First-principles data

clean Co(0001) single-crystal surface, ordered monolayer of the sulfonic acid C18H38O3S (R-SO3H → RSO3* + ½ H2, R = octadecyl), 4.76 molecules/nm², 1 per cell by rev-vdW-DF2 (remark: not checked against measurements; uncertain by about 0.2 μB) => change in the ferromagnetic slab's spin moment on coating 0.0 μB per molecule